rVV10 predicts that a free-standing 2D crystal of rhombohedral Hf2VS6 (R-3) (1 layer) has a net magnetization of 0.1 μ_B/atom.

DFT (r2SCAN) predicts that a (010) slab of monoclinic BaFeN3 (C2/m) (4.4 Å film) has a net magnetization of 0.2 μ_B/atom.

DFT (LDA) gives a (010) slab of orthorhombic VCo5 (Cmmm) (10.5 Å film) (remark: doubtful) a net magnetization of 0.7 μ_B/atom.

DFT (PBEsol) gives a (001) slab of orthorhombic samarium oxyfluoride (Pnma) (10.2 Å film) a net magnetization of 1.7 μ_B/atom.

DFT (LDA) predicts that a (001) thin film of NiAu2 (about 13 Å thick, with Cu for the outermost Au) has a net magnetization of 0.1 μ_B/atom.

r2SCAN+rVV10 gives a (001) slab of tetragonal Mn2Pd3 (I4/mmm) (15.5 Å film) (remark: not the ground state) a net magnetization of 1.9 μ_B/atom.

BEEF-vdW gives FeCo2Pt (I-4m2) a net magnetization of 1.6 μ_B/atom.

DFT (r2SCAN) gives Zr5RuFe4 (P4/mmm) a net magnetization of 0.3 μ_B/atom.

DFT (r2SCAN) gives a (100) slab of orthorhombic FeIrB (Fdd2) (8.4 Å film) a net magnetization of 1.0 μ_B/atom.

DFT (PBEsol) gives a (001) slab of tetragonal Mn2Fe2Co3 (I4/mmm) (9.9 Å film) a net magnetization of 2.5 μ_B/atom.

DFT (LDA) gives a (101) slab of tetragonal MnFe2Ni3 (P4/mmm) (9.5 Å film) a net magnetization of 1.5 μ_B/atom.

rVV10 predicts that monoclinic Ti2ZrMoSeS7 (Cm) has a net magnetization of 0.1 μ_B/atom.

rev-vdW-DF2 predicts that a (10-10) thin film of CoSn (about 10 Å thick, with Si for the outermost Sn) has a net magnetization of 0.1 μ_B/atom.

DFT (PBEsol) gives a (110) slab of tetragonal Co2Pt3 (I4/mmm) (3.8 Å film) a net magnetization of 1.1 μ_B/atom.

DFT (PBEsol) predicts that a (10-10) slab of hexagonal Y2MnGa3 (P6_3/mmc) (4.8 Å film) has a net magnetization of 0.6 μ_B/atom.

DFT (r2SCAN) predicts that a (010) slab of monoclinic Mn2Fe3Pd (C2/m) (3.5 Å film) has a net magnetization of 3.0 μ_B/atom.